InGaZnO4 in a low-density amorphous state at 4.75 g/cm³, O atom (neighbours Ga at 1.82 Å (which has 3 O), Zn at 1.94 Å (4 O), In at 2.07 Å (5 O); 2.84 Å from the defect) at an O vacancy (charge 0; the missing O was bonded to 2 In and 1 Ga; nearest metals In at 1.7 Å, Ga at 1.7 Å, In at 1.8 Å, Zn at 3.4 Å and In at 3.8 Å), broadened by 1 eV, energy scale aligned to the experimental peak of ZnO | r²SCAN with a full core hole (remark: such values missed their lab check; a learned potential made the glass) | rising-edge energy at 0.25 Mb in the O K-edge absorption spectrum 531.44 eV | O K-edge XAS intensity-weighted average energy (IWAE, 528–548 eV) 539.02 eV | position of the 1st of 4 absorption peaks at the O K edge 535.6 eV | hν at the 2nd of 4 O K-edge absorption maxima 537.1 eV | O K-edge absorption peak energy (3rd of 4 peaks) 538.8 eV | photon energy of the 4th of 4 absorption maxima at the oxygen K edge 546.4 eV
amorphous In-Ga oxide (In:Ga = 3:1), O atom (neighbours In at 2.09 Å (which has 6 O), In at 2.12 Å (6 O), In at 2.18 Å (6 O), In at 2.31 Å (5 O)), defect-free, quenched sample 1, 1 eV broadening, energy scale calibrated to ZnO's measured peak | r²SCAN with a full core hole (remark: such values missed their lab check; a learned potential made the glass) | rising-edge energy at 0.25 Mb in the O K-edge absorption spectrum 531.99 eV | O K-edge XAS intensity-weighted average energy (IWAE, 528–548 eV) 538.35 eV | position of the 1st of 2 absorption peaks at the O K edge 533.8 eV | hν at the 2nd of 2 O K-edge absorption maxima 538.6 eV
amorphous mixed oxide of indium, gallium and zinc in the atomic proportions 3:1:1, O atom (neighbours Zn at 1.91 Å (which has 4 O), Zn at 2.03 Å (5 O), In at 2.16 Å (6 O), Zn at 2.28 Å (5 O)), quenched structure 1, no defects, broadening of 1 eV, energy axis shifted so the ZnO peak matches experiment | r²SCAN with a full core hole (remark: such values missed their lab check; a learned potential made the glass) | rising-edge energy at 0.25 Mb in the O K-edge absorption spectrum 531.77 eV | O K-edge XAS intensity-weighted average energy (IWAE, 528–548 eV) 538.37 eV | position of the 1st of 5 absorption peaks at the O K edge 534.3 eV | hν at the 2nd of 5 O K-edge absorption maxima 537.7 eV | O K-edge absorption peak energy (3rd of 5 peaks) 540.6 eV | photon energy of the 4th of 5 absorption maxima at the oxygen K edge 542.4 eV
amorphous In-Ga-Zn oxide (In:Ga:Zn = 1:2:1), O atom (neighbours Ga at 1.89 Å (which has 5 O), In at 2.10 Å (5 O), In at 2.18 Å (6 O)), defect-free, quenched sample 2, 1 eV broadening, energy scale calibrated to ZnO's measured peak | r²SCAN with half a core hole (remark: such values missed their lab check; a learned potential made the glass) | rising-edge energy at 0.25 Mb in the O K-edge absorption spectrum 531.09 eV | O K-edge XAS intensity-weighted average energy (IWAE, 528–548 eV) 538.80 eV | position of the 1st of 2 absorption peaks at the O K edge 533.9 eV | hν at the 2nd of 2 O K-edge absorption maxima 541.4 eV
amorphous mixed oxide of indium, gallium and zinc in the atomic proportions 3:1:2, O atom (neighbours Zn at 1.94 Å (which has 5 O), In at 2.12 Å (5 O), In at 2.31 Å (6 O), In at 2.33 Å (6 O)), quenched structure 1, no defects, broadening of 1 eV, energy axis shifted so the ZnO peak matches experiment | LAK with a full core hole on r²SCAN geometries (remark: such values missed their lab check; a learned potential made the glass) | rising-edge energy at 0.25 Mb in the O K-edge absorption spectrum 531.73 eV | O K-edge XAS intensity-weighted average energy (IWAE, 528–548 eV) 538.22 eV | position of the 1st of 2 absorption peaks at the O K edge 533.2 eV | hν at the 2nd of 2 O K-edge absorption maxima 536.3 eV
amorphous In-Ga-Zn oxide (In:Ga:Zn = 4:2:3), mean spectrum of 8 random O atoms, defect-free, quenched sample 3, 1 eV broadening, energy scale calibrated to ZnO's measured peak | r²SCAN with half a core hole (remark: such values missed their lab check; a learned potential made the glass) | rising-edge energy at 0.25 Mb in the O K-edge absorption spectrum 531.99 eV | O K-edge XAS intensity-weighted average energy (IWAE, 528–548 eV) 538.83 eV | position of the 1st of 2 absorption peaks at the O K edge 535.6 eV | hν at the 2nd of 2 O K-edge absorption maxima 538.4 eV
amorphous mixed oxide of indium, gallium and zinc in the atomic proportions 4:1:1, O atom (neighbours Zn at 2.05 Å (which has 6 O), In at 2.11 Å (5 O), In at 2.15 Å (5 O), In at 2.25 Å (6 O)), quenched structure 1, no defects, broadening of 1 eV, energy axis shifted so the ZnO peak matches experiment | r²SCAN with half a core hole (remark: such values missed their lab check; a learned potential made the glass) | rising-edge energy at 0.25 Mb in the O K-edge absorption spectrum 531.78 eV | O K-edge XAS intensity-weighted average energy (IWAE, 528–548 eV) 538.57 eV | position of the 1st of 3 absorption peaks at the O K edge 534.0 eV | hν at the 2nd of 3 O K-edge absorption maxima 536.8 eV | O K-edge absorption peak energy (3rd of 3 peaks) 538.6 eV
amorphous In-Ga-Zn oxide (In:Ga:Zn = 5:1:6), O atom (neighbours Zn at 1.91 Å (which has 4 O), Zn at 1.91 Å (4 O), In at 2.04 Å (5 O)), defect-free, quenched sample 3, 1 eV broadening, energy scale calibrated to ZnO's measured peak | LAK with a full core hole on r²SCAN geometries (remark: such values missed their lab check; a learned potential made the glass) | rising-edge energy at 0.25 Mb in the O K-edge absorption spectrum 531.50 eV | O K-edge XAS intensity-weighted average energy (IWAE, 528–548 eV) 538.37 eV | position of the 1st of 2 absorption peaks at the O K edge 533.7 eV | hν at the 2nd of 2 O K-edge absorption maxima 544.5 eV